Calculated properties

Crystal  Symmetry  Case  measured  Functional  Remark  Result
trigonal VWN3  No. 156  -  -  DFT (r2SCAN)  -  density 10.06 g/cm³; energy above competing phases 114 meV/atom; cohesive energy 6.11 eV/atom; states at Fermi level 0.09 per eV per atom
rhombohedral Sr3ZnCoO6  No. 167  double counting: following, kelvin: 600  -  PBEsol+DMFT at 600 K  -  magnetic ions' share of the states at the poorer edge of that gap 71 %
orthorhombic HfMnZn2  No. 31  -  -  DFT (r2SCAN)  -  volume 16 Å³/atom
trigonal Ti2Nb8Te3Se13  No. 156  -  -  DFT (r2SCAN)  the magnetic order is undecided  largest atomic moment 0.84 μB; magnetisation 0.00 T; size of the spin polarisation at Fermi level 0.00 %; lead of parallel spins over the best other order -2 meV per magnetic atom
AuInHfO5  C2/c  -  -  DFT (r2SCAN)  -  net magnetic moment 0.0 μB/atom
double perovskite Ca2CrOsO6  -  -  -  r2SCAN+U  -  shear modulus 97 GPa; Young's modulus 248 GPa
monoclinic MoRh2Cu  No. 11  -  -  DFT (r2SCAN)  -  density 11.14 g/cm³; energy above competing phases 40 meV/atom; cohesive energy 5.25 eV/atom; states at Fermi level 0.61 per eV per atom
triclinic Zn7Fe22O40  No. 1  -  -  r2SCAN+U  -  lead of parallel spins over the best other order -94 meV per magnetic atom
tetragonal CsCuGeS4 (112) surface  No. 136  -  -  DFT (r2SCAN)  -  surface energy 0.2 J/m2
trigonal Ti5Mn4  No. 162  -  -  DFT (PBEsol)  -  formation energy -0.2 eV/atom
monoclinic Al2ZrS5  No. 11  -  -  r2SCAN+rVV10  -  formation energy -1.4 eV/atom
triclinic FeMoO3  No. 2  -  -  r2SCAN+U, by a search for non-collinear orders  -  net moment with spins free to turn 0.00 μB per formula unit
CuAl2SiTe6  P2/m  no spin  -  r2SCAN+rVV10  -  density 5.00 g/cm³; cohesive energy 3.44 eV/atom
tetragonal VTcO4  No. 109  -  -  r2SCAN+U  the magnetic order is undecided  net magnetic moment 0.7 μB/atom
trigonal BeZnSnAs2Po  No. 156  -  -  r2SCAN+rVV10  -  shear modulus 31 GPa; Young's modulus 80 GPa
monoclinic Ag2NbO3  No. 14  -  -  r2SCAN+rVV10  -  density 7.09 g/cm³; energy above competing phases 11 meV/atom; cohesive energy 5.37 eV/atom; states at Fermi level 0.08 per eV per atom
monoclinic Lu2NiO4  No. 14  -  -  r2SCAN+U  -  density 9.55 g/cm³; energy above competing phases 117 meV/atom
trigonal BeMnO2  No. 152  -  -  PBEsol+DMFT at 600 K, paramagnetic  -  largest instantaneous local moment along one axis by DMFT 4.87 μB; paramagnet's largest lasting local moment along one axis by DMFT 4.86 μB; gap of the paramagnet by DMFT 4.7 eV
Au4Bi2S  I4/mmm  -  -  r2SCAN+rVV10  -  net magnetic moment 0.0 μB/atom
rhombohedral Al2RhSe5  No. 166  -  -  r2SCAN+rVV10  -  net magnetic moment 0.0 μB/atom
monoclinic InNb2O6  No. 12  -  -  r2SCAN+DMFT at 600 K, paramagnetic  -  mass enhancement by DMFT 1.04; electronic heat capacity coefficient γ by DMFT, per formula unit 9.1 mJ/(mol K²); instantaneous local moment by DMFT 1.36 μB; lasting local moment by DMFT 0.09 μB; paramagnet's gap by DMFT 0.0 eV
orthorhombic LuIrO4  No. 62  -  -  DFT (r2SCAN)  -  formation energy -2.0 eV/atom
trigonal Ac2O2Se  No. 164  -  -  r2SCAN+rVV10  -  theoretical least direct gap 2.81 eV
Ti6N  P-31c  double counting: fixed, bands: r2scan, kelvin: 600  -  r2SCAN+DMFT at 600 K with a fixed double counting, paramagnetic  -  paramagnet's gap by DMFT 0.0 eV; mass enhancement by DMFT 1.16; electronic heat capacity coefficient γ by DMFT, per formula unit 14.1 mJ/(mol K²); paramagnet's largest lasting local moment along one axis by DMFT 0.08 μB; largest instantaneous local moment along one axis by DMFT 1.60 μB
Zn4MoN4  P1  -  -  DFT (r2SCAN)  -  net magnetic moment 0.0 μB/atom
orthorhombic ThFe10Ge2  No. 71  -  -  DFT (r2SCAN)  -  density 8.73 g/cm³; energy above competing phases 73 meV/atom; cohesive energy 4.75 eV/atom; states at Fermi level 0.60 per eV per atom
FePO4  I41/amd  (310) surface  -  r2SCAN+U  -  surface energy 0.7 J/m2
monoclinic CdBe2O3  No. 6  -  -  DFT (r2SCAN)  -  volume 9 Å³/atom
cubic cobaltous sulfide  No. 216  no spin  CoS (P63/mmc): density = 5.45 g/cm³ (sulfur-rich CoS1+x, x = 0.04-0.13), cohesive energy = 4.1 eV per atom  DFT (r2SCAN)  -  density 5.06 g/cm³; cohesive energy 4.12 eV/atom; states at Fermi level 1.125 per eV per atom
MnGeS3  P-1  -  -  r2SCAN+rVV10  -  net magnetic moment 0.0 μB/atom
orthorhombic PaBN  No. 63  -  -  DFT (r2SCAN)  -  net magnetic moment 0.0 μB/atom
monoclinic BaIr(PO4)2  No. 12  -  -  r2SCAN+rVV10  the magnetic order is undecided  largest atomic moment 0.42 μB; magnetisation 0.00 T; lead of parallel spins over the best other order -1 meV per magnetic atom